DFT results

| compound | symmetry | theory | computed band gap after filling with nitrogen [eV] |
|---|---|---|---|
| Fe2Ni3 | C2/m | DFT-r2SCAN | 0.00 |